{"compound": "alpha-Zr", "space_group": "P63/mmc", "system": "(0001) surface, 15.5 Å film", "method": "revPBE", "surface energy [J/m2]": 1.5, "lab value": "Zr (α (hcp), P63/mmc): mean surface energy 1.9 J/m²"}
{"compound": "yttrium orthoaluminate (YAlO3)", "space_group": "R-3c", "system": "(11-20)-oriented surface, 5.3-Å-thick slab", "method": "r²SCAN", "remark": "doubtful: it includes the strain energy of another functional's geometry", "surface energy [J/m2]": 1.4}
{"compound": "HfTa(11-20) slab", "space_group": "R-3m", "system": "10.6-Å-thick slab", "method": "PET-MAD-S 1.6 (machine-learned potential)", "surface energy [J/m2]": 2.1}
{"compound": "InAl2P3", "space_group": "P3m1", "system": "(11-20) surface, 7.9 Å film", "method": "PBE+D3", "remark": "doubtful: it includes the strain energy of another functional's geometry", "surface energy [J/m2]": 0.9}
{"compound": "PbCdTe2(11-20) slab", "space_group": "R-3m", "system": "8.8-Å-thick slab", "method": "PET-OMAD-S (machine-learned potential)", "surface energy [J/m2]": 0.3}
{"compound": "LaNiSi2(001) slab", "space_group": "Cmcm", "system": "8.2-Å-thick slab", "method": "r²SCAN+rVV10", "remark": "doubtful: it includes the strain energy of another functional's geometry", "surface energy [J/m2]": 1.6}
{"compound": "Ni4GeSi(100) slab", "space_group": "Pmn2_1", "system": "5.6-Å-thick slab", "method": "PET-MAD-S 1.6 (machine-learned potential)", "surface energy [J/m2]": 2.0}
{"compound": "D022 titanium trialuminide(100) slab", "system": "7.6-Å-thick slab", "method": "DFT-LDA", "remark": "doubtful: it includes the strain energy of another functional's geometry", "surface energy [J/m2]": 2.2}
{"compound": "scandium niobate (ScNbO4)", "space_group": "Pmn2_1", "system": "(100)-oriented surface, 6.8-Å-thick slab", "method": "GGA-PBE", "remark": "doubtful: it includes the strain energy of another functional's geometry", "surface energy [J/m2]": 0.9}
{"compound": "In2GaAl2Sb5(100) slab", "space_group": "Imm2", "system": "4.5-Å-thick slab", "method": "PET-MAD-S 1.6+D3(BJ) (machine-learned potential)", "surface energy [J/m2]": 0.6}
{"compound": "SrNiO2(001) slab", "space_group": "Cmcm", "system": "7.4-Å-thick slab", "method": "GGA-PBEsol", "surface energy [J/m2]": 1.0}
{"compound": "InGa4As5(100) slab", "space_group": "I-4", "system": "18.2-Å-thick slab", "method": "GGA-PBEsol", "surface energy [J/m2]": 0.9}
{"compound": "CsCl-type TaW(110) slab", "system": "11.5-Å-thick slab", "method": "GGA-PBE", "surface energy [J/m2]": 2.9}
{"compound": "Mn2NiAu(110) slab", "space_group": "P4/mmm", "system": "8.3-Å-thick slab", "method": "GGA-PBE", "surface energy [J/m2]": 1.3}
{"compound": "tellurium (Te)", "space_group": "P3_121", "system": "(0001)-oriented surface, 6.0-Å-thick slab", "method": "r²SCAN+D3(BJ)", "remark": "doubtful: it includes the strain energy of another functional's geometry", "surface energy [J/m2]": 0.4}
{"compound": "ScNb2VB4", "space_group": "Amm2", "system": "(010) surface, 8.3 Å film", "method": "MACE-MPA-0 (machine-learned potential)", "surface energy [J/m2]": 2.7}
{"compound": "wurtzite cadmium(II) sulfide(11-20) slab", "system": "8.3-Å-thick slab", "method": "PET-OMAD-S (machine-learned potential)", "surface energy [J/m2]": 0.4}
{"compound": "GeSiC(11-20) slab", "space_group": "P3m1", "system": "6.7-Å-thick slab", "method": "PET-OMAD-S (machine-learned potential)", "surface energy [J/m2]": 1.1}
{"compound": "WMoSi4(100) slab", "space_group": "C2/m", "system": "3.9-Å-thick slab", "method": "GGA-PBE", "remark": "doubtful: it includes the strain energy of another functional's geometry", "surface energy [J/m2]": 2.3}
{"compound": "Ti2CN(10-10) slab", "space_group": "R-3m", "system": "3.5-Å-thick slab", "method": "GGA-PBEsol", "surface energy [J/m2]": 3.0}
{"compound": "TiGeO4", "space_group": "Cmmm", "system": "(010) surface, 6.4 Å film", "method": "rigid-ion Morse (force field)", "surface energy [J/m2]": 1.6}
{"compound": "PtCu4", "space_group": "Immm", "system": "(001) surface, 19.5 Å film", "method": "GGA-PBEsol", "surface energy [J/m2]": 2.0}
{"compound": "Cd2SSe(11-20) slab", "space_group": "P3m1", "system": "8.4-Å-thick slab", "method": "GGA-PBEsol", "surface energy [J/m2]": 0.3}
{"compound": "delafossite CuInO2", "space_group": "R-3m", "system": "(11-20) surface, 10.1 Å film", "method": "CHGNet 0.3.0 (machine-learned potential)", "surface energy [J/m2]": 0.5}
{"compound": "GaAlN2(11-20) slab", "space_group": "P3m1", "system": "7.9-Å-thick slab", "method": "PBE+D3(BJ)", "remark": "doubtful: it includes the strain energy of another functional's geometry", "surface energy [J/m2]": 2.4}
{"compound": "zinc-blende aluminum nitride(110) slab", "system": "12.4-Å-thick slab", "method": "PBE+D3", "remark": "doubtful: it includes the strain energy of another functional's geometry", "surface energy [J/m2]": 2.6}
{"compound": "Ga3AlAs4(11-20) slab", "space_group": "P3m1", "system": "10.0-Å-thick slab", "method": "rev-vdW-DF2", "remark": "doubtful: it includes the strain energy of another functional's geometry", "surface energy [J/m2]": 0.7}
{"compound": "chalcopyrite MgSnP2(110) slab", "system": "6.3-Å-thick slab", "method": "SevenNet-0+D3(BJ) (machine-learned potential)", "surface energy [J/m2]": 0.8}
{"compound": "W6C5(110) slab", "space_group": "C2/m", "system": "8.7-Å-thick slab", "method": "r²SCAN", "remark": "doubtful: it includes the strain energy of another functional's geometry", "surface energy [J/m2]": 2.2}
{"compound": "Ga4PAsSb2(010) slab", "space_group": "Cm", "system": "10.3-Å-thick slab", "method": "PET-OMat-S (machine-learned potential)", "surface energy [J/m2]": 0.5}
{"compound": "CaFeCoP2(100) slab", "space_group": "I-4m2", "system": "3.8-Å-thick slab", "method": "DFT-LDA", "remark": "doubtful", "surface energy [J/m2]": 2.0}
{"compound": "MnP-type molybdenum monoarsenide(100) slab", "space_group": "Pnma", "system": "6.1-Å-thick slab", "method": "GGA-PBE", "surface energy [J/m2]": 1.9}